Calculated properties

Within r2SCAN on r2SCAN+rVV10 geometries, an I atom (bonded to 3 Mo of the surface; one of 4 alike) of reacted SiI4 (split into Si (on Mo) and 4 × I (on Mo)) on bare Mo(110) (coverage 0.89 per nm²) (remark: other products may be lower) is found to have a net Bader charge of the iodine atom in the ground state of -0.41 e, a Bader charge of I with the core hole (hole charge included) of -0.06 e, a change in adsorbate Bader electron population from the ground state to the core-hole state (overestimates electron transfer) of 0.76 and a spread of initial-state I 3d5/2 binding-energy shifts over like sites (maximum minus minimum) of 0.13 eV.
Within r2SCAN with semicore states, an O atom (bonded to 3 Ga at 1.90 to 1.93 Å) in Ga2O3 in the amorphous phase (quenched, defect-free, sample ID 6) (remark: such values missed their lab check; a learned potential made the glass) is found to have a ¹⁷O quadrupolar coupling constant C_Q of 4.80 MHz.
Within r2SCAN+rVV10, the band of the bend of CH bonded to two C and Ru (mixed with the C-C stretch of CH bonded to two C and Ru; the highest in wavenumber of 4 such; one mode per cell) at the reacting site after the step N-H* + Ru(EtCp)(dmpd) → N-Ru(EtCp)* + Hdmpd (dmpd = 2,4-dimethylpentadienyl) on β-Si3N4(0001) surface terminated with 6.0 NH2 and 6.0 NH per nm² (lateral cell size 1.5 nm²) (remark: not checked against measurements; the product may have lower forms) is found to have an IR intensity per cell from the dynamic dipole normal to the surface of 0.1 km/mol.
An O atom (neighbours Ga at 1.85 Å (which has 4 O), Ga at 1.87 Å (4 O), Ga at 1.97 Å (5 O)) (the higher in binding energy of 2 such) in amorphous Ga-Zn oxide (Ga:Zn = 2:1) (defect-free, quenched sample 3, 1 eV broadening, energy scale calibrated to ZnO's measured peak) was studied in r2SCAN with half a core hole (remark: such values missed their lab check; a learned potential made the glass), where its rising-edge energy at 0.25 Mb in the O K-edge absorption spectrum equals 533.25 eV, its center of mass of the O K-edge XAS spectrum between 528 and 548 eV equals 539.09 eV, its O K-edge XAS peak position (1st of 3 peaks) equals 535.8 eV, its O K-edge XAS peak position (peak 2 of 3) equals 538.6 eV and its oxygen K-edge NEXAFS peak position (3rd peak out of 3) equals 543.8 eV.
Within rev-vdW-DF2, Rh(Me-amd)(CO)2 adsorbed on Rh(111) precovered with 6.4 CH3 per nm² (1.57 nm² cell, Me-amd: N,N'-dimethylacetamidinate) is found to have a shortest Rh(adsorbate)–Rh(surface) bond length of 2.63 Å, a shortest C–Rh bond length between adsorbate and surface of 1.91 Å, a longest Rh–N bond in the adsorbed species of 2.12 Å, a longest C–N bond in the adsorbed species of 1.45 Å, a longest Rh–C bond in the adsorbed species of 2.51 Å and a d(C–C) in the adsorbate of 1.50 Å.
C on Se's site in zinc-blende ZnSe (F-43m) (charge -2) was studied in r2SCAN meta-GGA, where its d_C–Zn (4 nearest Zn) equals 1.95 Å and its stretching force constant between carbon and each of its 4 nearest zinc atoms equals 10.2 eV/Å².
Zn on Se's site in free-standing monolayer 2H-WSe2 was studied in r2SCAN+rVV10 with spin–orbit coupling (remark: such values missed their lab check), where its E(+/0) - E_VBM equals -0.13 eV, its E_CBM - E(+/0) equals 1.54 eV, its ε(+1/0) − E_vac equals -5.22 eV, its E(0/−) - E_VBM equals 1.04 eV, its E_CBM - E(0/−) equals 0.38 eV and its ε(0/-1) − E_vac equals -4.05 eV.
Within PBEsol ΔSCF on r2SCAN geometries, a vacancy–Al defect pair (v_{Y}–Al_{Y}) in cubic Y2O3 (Ia-3) (charge -3, on the Y site with 6 O at 2.28 Å and the Y site with 6 O at 2.25 to 2.33 Å, atom: O with 3 Y at 2.14 to 2.25 Å, 2.6 Å from the defect) (remark: such values missed their lab check) is found to have an O 1s XPS chemical shift relative to the defect-free host of -1.41 eV.
Within r2SCAN meta-GGA, Si3Ge:Ti (P-4m2, [Ti] = 7.5×10²⁰ cm⁻³, 6.25% of Ge sites) (ordered-alloy model without spin-orbit coupling, periodic arrangement of neutral dopant atoms, undoped bulk r2SCAN cell dimensions) (remark: not checked against measurements) is found to have a mean energy of the Ti d level in the valence band (above the valence band edge) of -0.71 eV, a bottom of the Ti d level in the valence band (above the valence band edge) of -1.00 eV, a top of the Ti d level in the valence band (above the valence band edge) of -0.23 eV, a filling of the Ti d level in the valence band of 100 % and a share on Ti of the Ti d level in the valence band of 28 %.
A S–Hf defect pair (S_{O}–Hf_{Si}) in alpha-quartz SiO2 (charge +1, spin 1/2, about C1 symmetry, nucleus: O with 2 Si at 1.62 Å, 3.25 Å from the atom with the most spin) was studied in r2SCAN on HSE06 geometries (remark: in a test radical the isotropic part was over 25% off the all-electron value), where its a_iso(¹⁷O) equals -9.05 MHz and its ¹⁷O dipolar hyperfine coupling T (A∥ = a_iso + 2T) equals -2.66 MHz.
Within r2SCAN ΔSCF on r2SCAN+rVV10 geometries, a C atom (in C2H5O; bonded to 2 H, O and C) of the adsorbed product of the step OH* + EtOH → OEt* + H2O on bixbyite (Ia-3) In2O3 with a hydroxylated (111) face carrying bridging OH at an areal density of 3.4 nm⁻² (at a coverage of 0.56/nm²) (remark: the product may have lower forms) is found to have a BE(C 1s) relative to E_vac of the surface prior to adsorption (single-line experimental calibration) of 290.51 eV.
A Si–Sc defect pair (Si_{Hf}–Sc_{Hf}) in ordered Hf0.5Zr0.5O2 (Pc) (polar orthorhombic phase, Hf and Zr in alternate (001) planes, charge -1, C1 symmetry, local vibrational mode: the highest of 3, mainly a stretch of O-Si) was studied in r2SCAN meta-GGA (remark: the structure may be metastable in r2SCAN), where its mode kinetic energy fraction on O at 1.67 Å from the defect's Si equals 0.56, its mode kinetic energy fraction on O at 1.69 Å from the defect's Si equals 0.20 and its fractional contribution of the defect's silicon atom to the kinetic energy of the mode equals 0.18.
Within LAK on r2SCAN geometries, an O atom (neighbours In at 2.04 Å (which has 3 O), In at 2.07 Å (6 O), In at 2.17 Å (6 O); 4.67 Å from the defect) at an O vacancy holding one H (charge 0; as H on metal; the missing O was bonded to 4 In; nearest metals In at 1.8 Å, In at 2.4 Å, In at 2.7 Å, In at 2.7 Å and Zn at 3.4 Å) in amorphous In-Zn oxide (In:Zn = 5:1) (remark: not checked against measurements; a learned potential made the glass; it may ionize in a larger cell; this form is never the stable one in HSE06) is found to have a one-third of the trace of the ¹⁷O hyperfine tensor of -33.0 MHz, a principal value of A(¹⁷O) with the smallest magnitude of -21.6 MHz, an intermediate-magnitude principal value of the ¹⁷O hyperfine tensor of -21.8 MHz and a ¹⁷O hyperfine coupling A_zz (largest-magnitude principal value) of -55.6 MHz.
layered hexagonal phase of GaN containing strontium at 4.17% and tin at 4.17% of the cation sites, constrained to stay flat (fully relaxed, single Ga44Sr2Sn2N48 SQS) was studied in r2SCAN+rVV10 (remark: not checked against measurements), where its energy difference from the wurtzite phase, E − E_wurtzite equals 455.5 meV per formula unit.
Within r2SCAN+rVV10, SiH2Cl2 adsorbed on Ge(100)-(2×1), with one SH and one H on each dimer, and every SH on the same side of the row (coverage 0.78 per nm², intact) is found to have a surface deformation energy of 0.01 eV, an E(adsorbate in adsorbed geometry) − E(relaxed free adsorbate) of 0.01 eV, an adsorbate-surface interaction energy relative to the deformed fragments of -0.40 eV, a nonlocal correlation contribution to the adsorption energy (dispersion) of -0.22 eV, a ΔZPVE upon adsorption of 0.02 eV and a maximum adsorbate vibrational wavenumber (harmonic approximation) of 2311 cm-1.
F on O's site next to La on Zr's site in monoclinic ZrO2 (P21/c) (charge +1, spin 1/2, on the O site with 3 Zr at a mean 2.09 Å, about C1 symmetry, nucleus: La with 6 O at 2.29 to 2.44 Å and 1 F at 2.32 Å, part of the defect, 2.36 Å from the atom with the most spin) was studied in PBEsol on HSE06 geometries (remark: a lower, rearranged state exists), where its spin-up minus spin-down electron count in the atom's Voronoi cell equals 0.028 electrons.
An unsupported 2.97-nm-thick nanosheet with (112) faces, made of Al3Ti intermetallic (I4/mmm) (D0₂₂ structure, 13 atomic layers, 300 K, current along [1-10]) was studied in RPBE on rescaled r2SCAN geometries (remark: not checked against measurements; functionals differ widely on its moments), where its width-normalized ballistic conductance equals 12.2 G₀/nm, its ballistic conductance per unit cross-sectional area equals 0.315 ×10¹⁵ S/m², its ballistic G/A as a fraction of the bulk value equals 0.659 and its electrical conductivity normalized to the bulk value for the same constant relaxation time equals 0.407.
Within ωB97M-V without VV10//ωB97X-D3(BJ), gaseous BBr3(NHMe2) (name: tribromo(dimethylamine)boron) is found to have a permanent dipole moment (PDM) of 6.48 D.
The C-N pair (both atoms off-center substitutionals on Ni sites) in nickel silicide (NiSi) (Pnma) (MnP type structure, 96-site supercell, 3.17 Å apart, on lattice sites 3.34 Å apart, sharing 1 host neighbour, C beside 4 Si and 1 Ni, N beside 3 Si and 1 Ni) was studied in r2SCAN meta-GGA, where its excess relaxation volume of the pair over the two separated defects combined equals 1.5 Å³, its largest displacement among the host lattice atoms equals 0.61 Å, its C Bader charge equals -2.52 e, its minimum C-Si distance equals 1.89 Å, its distance of the carbon atom from its nominal lattice position equals 0.92 Å and its N Bader charge equals -2.18 e.
CF3CHO(a) → CF3CO(a) + H(a) on the Ir(111) surface with a preadsorbed iodine density of 2.9 atoms/nm² (simulation cell of 1.03 nm² in the surface plane) was studied in harmonic transition-state theory on r2SCAN+rVV10//rev-vdW-DF2 (remark: the same calculation in rev-vdW-DF2 missed its lab check on clean surfaces' barriers; only an estimate, as no saddle converged), where its base-10 logarithm of the forward reaction rate constant in s⁻¹ at 200 °C equals 13.0, its base-10 logarithm of the forward reaction rate constant in s⁻¹ at 300 °C equals 13.1, its base-10 logarithm of the forward reaction rate constant in s⁻¹ at 400 °C equals 13.1 and its log10(k_rev/s⁻¹) at 300 °C, per site at unit coverages equals 6.9.
Within r2SCAN+rVV10, the band of the Hf-Cl stretch of Cl bonded to Hf (mixed with the motion of the slab's own bonds; 2 modes per cell) at the reacting site after the step O-H* + HfCl4 → O-HfCl3* + HCl on OH-modified Si(111) with one Si–OH bond at every surface Si atom (lateral cell size 1.2 nm²) (remark: not checked against measurements; an idealized termination; the product may have lower forms; less sure, as it couples to atoms that were held) is found to have an IR intensity per cell from the dynamic dipole normal to the surface of 19 km/mol.
Within HISS, a Si–Ge defect pair (Si_{C}–Ge_{Si}) in 4H-SiC (hk pair with h on the Si sublattice and k on the C sublattice, net magnetic moment 1 μB when the charge is +1 and 0 μB when it is 0) (remark: the same atoms are lower as another defect; the carrier changes its orbital on the way; from an extrapolated curve; such barriers missed their lab check, and real ones can be far lower) is found to have a classical barrier for hole capture at charge state 0 (configuration-coordinate diagram) of 0.00 eV.
Within r2SCAN molecular dynamics, a primary knock-on molybdenum atom in molybdenum sulfide (MoS2) (2H, bonded to 6 S, 150-atom periodic cell, 0 K, lattice optimised with r2SCAN+rVV10, four-index PKA direction [0.69 0.31 -1 -0.51], 31° from the closest bond, path 1.2 Å from the S atom lying 2.1 Å ahead, E_R = 22.6 eV (single run)) is found to have a number of surviving Mo vacancies of 0.00, a number of surviving S vacancies of 0.00, a number of displaced atoms remaining (interstitial, off-site or antisite) of 2, a number of atoms relocated to another lattice site of their own species of 0.00 and a final PKA distance d_final from its starting site of 2.2 Å.
Within HISS, a substitutional fluorine impurity (F_O) in amorphous In-Ga-Zn-O of composition In:Ga:Zn = 3:1:2 (remark: a learned potential made the glass; not checked against measurements; some sites trap no further electrons; some of its traps are shallow in r2SCAN, and may ionise in a larger cell) is found to have a standard deviation of the ε(+1/-1) transition level across defect sites of 0.44 eV.
Within DFT-LDA, rock-salt CaO with 4 Zn for Ca in 16 formula units (one quasi-random cell, stress-free, space group Cm, pseudocubic axes a ≤ b ≤ c) (remark: not checked against measurements; functionals give different space groups; includes local shifts around the defects) is found to have a mean Ca polar displacement ⟨u_a⟩ of 0.004 Å, a mean polar displacement Δ_Ca along b of 0.004 Å and an average polar displacement of Ca along c of 0.027 Å.
An O atom (of a hydroxyl; neighbours Zn at 1.97 Å (which has 5 O), Zn at 2.16 Å (4 O), In at 2.22 Å (6 O); H at 0.984 Å; 0.98 Å from the defect) at interstitial H (charge +1; as a hydroxyl; nearest metals Zn at 2.4 Å, In at 2.5 Å, Zn at 2.5 Å, Ga at 2.6 Å and Zn at 2.7 Å) in amorphous mixed oxide of indium, gallium and zinc in the atomic proportions 3:2:1 (spectrum broadened by 1 eV, photon energies calibrated using the experimental ZnO peak) was studied in r2SCAN with a full core hole (remark: not checked against measurements; a learned potential made the glass), where its absorption cross-section at the only O K-edge peak equals 1.62 Mb.
An N atom (bonded to N, and to O and Hf of the surface) of intact adsorbed N2O on bare monoclinic-phase HfO2 (001) substrate (at a coverage of 0.95/nm²) was studied in r2SCAN+rVV10 (remark: the surface is metastable, as it has a lower form), where its N-N bond distance equals 1.23 Å, its adsorbate–surface N–O bond length equals 1.39 Å, its adsorbate–surface N–Hf bond length equals 2.55 Å and its height relative to the topmost heavy atom of the surface before adsorption equals 0.8 Å.
Within LAK on r2SCAN geometries, an O atom (neighbours Ga at 1.84 Å (which has 4 O), Ga at 1.89 Å (4 O), Ga at 1.94 Å (4 O); 2.73 Å from the defect) at an O vacancy (charge +1; the missing O was bonded to 2 Ga and 1 Zn; nearest metals Ga at 1.7 Å, Zn at 1.7 Å, Ga at 2.9 Å, Ga at 3.1 Å and Ga at 3.3 Å) in amorphous mixed oxide of indium, gallium and zinc in the atomic proportions 1:4:1 (remark: a learned potential made the glass; this form is never the stable one in HSE06) is found to have a s-like net spin within the atom's PAW radius of 0.007 electrons and a p-orbital spin population in the atom's PAW sphere of 0.043 electrons.
Si-site Cu (Cu_{Si}) in zirconium silicide (ZrSi2) (Cmcm) (lowest-energy inequivalent site, rich limits bounded by the elemental phases or spontaneous vacancy formation, competing compounds not considered) was studied in optB86b-vdW on r2SCAN geometries (remark: not checked against measurements), where its Cu impurity formation energy in the Zr-rich limit, referenced to bulk Cu equals -0.84 eV and its Cu impurity formation energy in the Si-rich limit, referenced to bulk Cu equals 0.17 eV.
Within LAK on r2SCAN geometries, an O atom (bonded to 1 Ga and 3 Zn; 2.60 Å from the defect) at an O vacancy (charge 0; the missing O was bonded to 1 Ga and 3 Zn; nearest metals Zn at 1.4 Å, Zn at 1.8 Å, Zn at 2.1 Å, Ga at 2.2 Å and Ga at 3.5 Å) in amorphous Ga-Zn-O with Ga:Zn = 1:1 (remark: such values missed their lab check; a learned potential made the glass; the sign means little, as η is near 1) is found to have a ¹⁷O quadrupolar coupling constant C_Q of -2.48 MHz.
Within TASK, near-interface N_O in an a-Al2O3/a-InGa3Zn2O8 stack (a-InGa3Zn2O8 side, 6.3 Å from interface 1, local coordination 1 Ga + 2 In + 1 Zn) (remark: one site in one model; includes a wider rearrangement of the stack; not converged with the cell's size; an unsure charge correction; its depth differs with its charge; the same calculation in HSE06 missed its lab check) is found to have a Hubbard U of the defect level, U_eff, with q = +2 as the middle charge state of -0.32 eV.
Si migration by the vacancy mechanism in TaN (P-62m) (on Ta's site, paired with a vacancy of Ta) was studied in optB86b-vdW on r2SCAN geometries (remark: the same calculation in r2SCAN missed its lab check; may not be converged with the cell's size), where its activation energy for diffusion with a frozen-in vacancy concentration equals 3.84 eV.